First-principles data

## Tl$_{2}$SbOF$_{5}$ (I4mm)
r²SCAN+rVV10 results
m*$_{DOS}$ (electrons): 1.2 mₑ
conduction band effective density of states N$_{c}$ at room temperature: 3.3e+19 cm⁻³
spacing of the two lowest CBs: 1.05 eV
effective mass of a hole (m*$_{h}$): 1.4 mₑ
m$_{h}$* (DOS): 6.1 mₑ
N$_{v}$ at room temperature: 3.8e+20 cm⁻³

## Cs$_{2}$RbGe$_{2}$Br$_{7}$ (C2/m)
r²SCAN+rVV10 results
average Cs Bader charge: 0.86 e
average Rb Bader charge: 0.89 e
average Ge Bader charge: 0.98 e
average Br Bader charge: -0.65 e